According to r²SCAN+rVV10, HfCl4 adsorbed on a full inhibitor layer of pyridine (bound by pyridine → C5H4N* + ½ H2; 4.5 per nm²), less one molecule per cell, on clean (100) surface of TiN (1.78 nm² cell) (remark: not checked against measurements) has a molecular adsorption energy (negative if bound) of -1.20 eV.
According to HISS, a Si dangling bond backed by two O and one Si near the SiO₂/Si(111) interface (1.4 Å into the amorphous SiO2 from interface 1, total charge 0, reaction: Si• + H2 → Si-H + H) (remark: one path at one site in one model; the released atom ends up bonded, not free; an end point may not be fully relaxed; the same calculation in HSE06 missed its lab check) has an energy of the initial state relative to the neutral dangling bond alone and H2 in the gas of 0.10 eV and a reaction energy from separated reactants to separated products of 0.62 eV.
At the r2SCAN meta-GGA level, a metal with a share of the trapped electrons at an O vacancy (charge 0) in amorphous In-Zn-O with In:Zn = 5:1 (remark: such values missed their lab check, which had only other elements; a learned potential made the glass; most sites may ionize in a larger cell; some sites aren't minima in HSE06; some sites include a lasting rearrangement of the glass) shows a size of the quadrupole coupling C_Q of ¹¹⁵In (mean over 10 sites where that is In) of 234 MHz, a size of the quadrupole coupling C_Q of ¹¹⁵In (lowest of 10 sites where that is In) of 144 MHz, a size of the quadrupole coupling C_Q of ¹¹⁵In (highest of 10 sites where that is In) of 342 MHz, a scatter (1σ) of the size of the quadrupole coupling C_Q of ¹¹⁵In (over 10 sites where that is In) of 70 MHz, a size of the quadrupole coupling C_Q of ¹¹⁵In (mean over the 3 sites where it's bonded to 3 O) of 241 MHz and a size of the quadrupole coupling C_Q of ¹¹⁵In (mean over the 3 sites where it's bonded to 4 O) of 226 MHz.
At the r²SCAN+rVV10 level, OH adsorbed on fluorinated monoclinic HfO2(-111), with 18.3 F per nm² (coverage 0.76 per nm², intact) (remark: the surface is metastable, as it has a lower form; a bond of the surface opens) shows a shortest bond from adsorbate O to surface Hf of 2.07 Å and a largest change in O-H bond length on adsorption of -0.008 Å.
At the r2SCAN meta-GGA level, Li(Nb) in Nb (space group #229) shows a relaxation volume (216-site supercell) of -3.0 Å³, a distance from the defect atom to the nearest Nb atom of 2.86 Å and a Bader charge of the Li defect atom of 0.82 e.
According to r²SCAN-D4//ωB97X-D3(BJ), the polar dissociation of an isolated BHF₂ molecule to BHF⁺ and F⁻ by electron impact (remark: not checked against measurements) has a thermochemical threshold energy at 0 K of 12.12 eV.
At the r2SCAN meta-GGA level, 4H-SiC (space group P6₃mc) with 1.56% of the C atoms replaced by Al (7.6×10²⁰ cm⁻³) (periodic array of neutral dopants, site beside 4 Si (hexagonal), at the undoped r2SCAN lattice, site symmetry 3m, no spin-orbit coupling) (remark: not checked against measurements; another form is close in energy, and other methods may prefer it) shows a magnetic moment per dopant of 1 μB, a magnetic moment on Al of 0.14 μB and a magnetic moment on Al's neighbors of 0.19 μB.
According to ωB97M-V//ωB97X-D3(BJ), gaseous Ir(dmae) (name: (2-dimethylaminoethoxo)iridium) (remark: not checked against measurements; a ground state's spin is unsure) has an adiabatic electron affinity of 0.58 eV and an anion vertical detachment energy of 0.89 eV.